First-principles data

intermediate in the aqueous cleavage of the Si-C bond of Si(CH3)2(OH)-CH3 (a cluster model of a low-k organosilicate) by water, 3 further explicit waters, in pure water, dissociative path; at this point: with the bond broken and nothing in its place; B3LYP-D4/C-PCM; Si-C bond distance (bond to the leaving group): 3.173 angstrom
gaseous Ru(CNMe)⁺, quartet, cation of: (methyl isocyanide)ruthenium; B2GP-PLYP-D3(BJ)//ωB97X-D3(BJ) (remark: the doublet is spin-contaminated, so the true gap may differ much); E_elec(S = 1/2) − E_elec(S = 3/2): 0.54 eV
O-vacancy complex with 2 N in place of 2 neighboring O, near the interface between amorphous SiO2 and the amorphous InGaZnO4 beneath it, 1.2 Å into the amorphous InGaZnO4 from interface 2; HSE06 hybrid DFT (remark: one site in one model; shallow levels aren't counted); stable charge state at the VBM of amorphous InGaZnO4: 1 e; stable charge state at the CBM of amorphous InGaZnO4: 0.00 e
a free-standing (110) film of 6 cation layers cut from tetragonal (P42/nmc) Hf0.5Zr0.5O2, indexed on a 3.6 × 3.6 × 5.2 Å cell, Hf and Zr in alternate planes, with 1 H2O taken up on each face per 26 Å² cell; HSE06 on r2SCAN+rVV10 geometries (remark: not checked against measurements; it may have no barrier to the lower form; sensitive to the arrangement of H; only metastable; the k-mesh can miss a band edge); electron affinity (EA) based on the bulk conduction band edge, averaged over the top and bottom surfaces: 1.98 eV